Crystal; Space group; Theory; Energy of formation [eV per atom]; experiment
RhBe3; P63/mmc, hexagonal; r²SCAN; -0.5; -
A15 trichromium silicide; -; r²SCAN; -0.2; formation enthalpy = -138 kJ/mol (298 K)
Sr2YBiO6; Fm-3m, cubic; r²SCAN; -2.6; -
NaTlO2; R-3m, rhombohedral; r²SCAN; -1.2; -
Na2Mg(CO3)2; R-3, rhombohedral; r²SCAN; -2.0; -
KSbSe2; R-3m; r2SCAN+rVV10; -0.8; -
Rb2HfF6; P-3m1; r2SCAN+rVV10; -3.7; -
hcp magnesium; P63/mmc, hexagonal; r²SCAN; 0.0; -